RPBE//r2SCAN+rVV10 run on otherwise adsorbate-free GaSb(110) surface, reaction Cl* + H* → HCl(g) (recombinative desorption) at two bonded surface atoms (Ga-Cl and Sb-H), 1.58 nm² surface cell (remark: r2SCAN+rVV10 missed its lab check on barriers) finished: activation energy barrier (Ea) = 1.12 eV, reverse reaction barrier relative to the adsorbed product state = 0.44 eV
r2SCAN+rVV10 run on a-Si3N4 surface model with 4.3 NH2 sites and 4.3 NH sites per nm², etch step (*N)2SiF2 + HF(g) + HF(g) → (*N)SiF3 + *NH + HF(g) (HF breaking the Si-N back bond, with a second HF as the proton's relay; once the site has reacted with 1 HF), fourfold-coordinated Si, initially 1.59/1.61 Å from its F neighbors and 1.73/1.75 Å from its N neighbors, 1.73 Å bond dissociates, 1.16 nm² simulation cell (remark: this method missed its lab check on barriers; a higher saddle may lie on the way; a proton is already shared or passed in the adsorbed state; its edge-sharing tetrahedra may be unusually reactive; one patch of a glass that a learned potential made; one site of one small amorphous model; the surface is metastable, as it has a lower form) finished: ΔE‡ relative to the adsorbed reactants = 1.48 eV, overall energy barrier (largest increase from any state to a subsequent one, including desorption) = 1.48 eV
rev-vdW-DF2//r2SCAN+rVV10 run on mono-Br-terminated Si(111), one Br per top-layer Si, etch step F(g) → F (on the site's own Si), with none of the surface's bonds parted (the first reaction of F• near the Si-Si back bond of (*Si)3SiBr), 1.15 nm² surface cell (remark: r2SCAN+rVV10 missed its lab check on barriers; a barrierless path may exist; another bond may react more easily; its electronic state is in doubt; semilocal DFT tends to lower or remove radicals' barriers; the etchant has already bound at the start; the saddle may be that of another motion) finished: Ea from the initial state of the path = 0.20 eV, energy of the TS referenced to the separated reactants = -2.66 eV
HSE06-D3(BJ)//r2SCAN+rVV10 run on InP(001)-2×4 mixed-dimer surface, clean, reaction SbH3(g) → SbH2* + H* (dissociative adsorption; SbH2 goes to the In atom and H to the P atom) at the two atoms of one dimer (bare In and bare P), 2.77 nm² supercell (remark: r2SCAN+rVV10 missed its lab check on barriers) finished: barrier height ΔE‡ referenced to the adsorbed reactant state = 0.85 eV, E(TS) − E(separated reactants) = 0.14 eV, activation energy of the backward reaction = 1.54 eV
rev-vdW-DF2 on r2SCAN+rVV10 geometries run on amorphous GeSe network, reaction Ge-Se + H2 → Ge-H + H-Se of one molecule with one Ge-Se bond, for the bond with the lowest-lying transition state identified (remark: barely checked against measurements; a learned potential made the glass; probably about 0.2 eV too low, to judge by coupled cluster on molecules; a higher saddle may lie on the way) finished: Ea (from the molecule's lowest state next to the bond) = 0.87 eV
ωB97M-V//r2SCAN+rVV10 with a CCSD(T) cluster correction run on OH-terminated α-cristobalite SiO2(101), 4.9 single SiOH/nm², reaction O-V(NMe2)3* + H2O → O-V(NMe2)2(OH)* + HNMe2 (co-reactant's ligand exchange; following O-H* + V(NMe2)4 → O-V(NMe2)3* + HNMe2; the grafted V is bonded to one O of the surface), 1.63 nm² surface cell (remark: r2SCAN+rVV10 missed its lab check on barriers; the reference surface isn't in its lowest form; the reference surface relaxed to a lower form) finished: forward reaction barrier from the adsorbed state = 0.33 eV, apparent barrier referenced to separated reactants = -0.21 eV, reverse reaction barrier relative to the adsorbed product state = 0.64 eV, overall energy barrier including desorption (largest rise from any state to a later one) = 0.80 eV
RPBE//r2SCAN+rVV10 run on otherwise H-covered Ge(001)-2×1, reaction Sb(CH3)3(g) → Sb(CH3)2* + CH3* (dissociative adsorption) at the two atoms of one dimer (bare Ge and bare Ge), 2.56 nm² cell (remark: r2SCAN+rVV10 missed its lab check on barriers; one fragment hasn't reached its own site) finished: forward reaction barrier from the adsorbed state = 1.48 eV, apparent barrier referenced to separated reactants = 1.06 eV
r2SCAN+rVV10 run on amorphous SiO2 with one OH group per six Si atoms (Si36O75H6 model), reaction Si-OH + HBr → Si-Br + H2O of one molecule with one Si-OH bond, 3 typical bonds, averaged (remark: barely checked against measurements; the glass is a bond-switching model; probably about 0.2 eV too low, to judge by coupled cluster on molecules; a higher saddle may lie on the way; at some sites a higher saddle may lie on the way) finished: Ea (from the molecule's lowest state next to the bond) = 0.98 eV
HSE06-D3(BJ)//r2SCAN+rVV10 run on clean bixbyite In2O3(111), ligand transfer O* + SOF2 → O-SOF* + F*, which hands F to a top In atom (originally bonded to 5 O), 1.78 nm² surface cell (remark: not checked against measurements; a higher saddle may lie on the way; a ligand has nearly transferred in the adsorbed state) finished: intrinsic barrier from the adsorbed state = 1.14 eV, Ea,overall (largest rise from any state to a later one) = 1.14 eV
r2SCAN+rVV10 run on Si0.5Ge0.5(100)-(2×1), with one H on each dimer atom, etch step (*Si)SiH3 + *Ge-H → *Si-*Ge + SiH4(g) (SiH4 leaving, with a neighbour's H; once the site has reacted with 2 H2), at the Si that starts bonded to H at 1.48, H at 1.49, H at 1.49 and Si at 2.35 Å, whose 2.35 Å bond breaks, 1.22 nm² cell (remark: this method missed its lab check on barriers; a lower path may exist; one random arrangement of the alloy) finished: activation energy barrier = 2.07 eV, overall energy barrier (largest increase from any state to a subsequent one, including desorption) = 2.07 eV
rev-vdW-DF2 on r2SCAN+rVV10 geometries run on SiCO glass without hydrogen (carbon content 9 at.%, represented by Si42C10O64), reaction Si-C + CH3OH → Si-OCH3 + H-C of one molecule with one Si-C bond, for the bond with the lowest-lying transition state identified (remark: barely checked against measurements; the glass is a bond-switching model; probably about 0.2 eV too low, to judge by coupled cluster on molecules) finished: Ea (from the molecule's lowest state next to the bond) = 0.81 eV
r2SCAN+rVV10 run on diamond(100)-(2×1), with one H on each dimer atom, etch step H2O2(g) → H2O (near the surface, with no covalent bond to it) + O (on a further C and a further H), with the surface's C-H parted (the first reaction of H2O2 near the C-C dimer bond of (*C)2(*CH)CH), 1.01 nm² cell (remark: this method missed its lab check on barriers; another bond may react more easily) finished: intrinsic barrier from the adsorbed state = 1.29 eV, energy of the TS referenced to the separated reactants = 1.09 eV, reverse activation barrier, Ea,rev = 4.26 eV, Ea,overall (largest rise from any state to a later one) = 1.29 eV